cubic NiSi₂ (space group Fm3̄m), fluorite-type structure, in shear on (001) along [100], other stresses relaxed by RPBE (remark: the same calculation in r2SCAN missed its lab check) -> theoretical strength in shear τth (first local maximum of the Cauchy stress) 8.30 GPa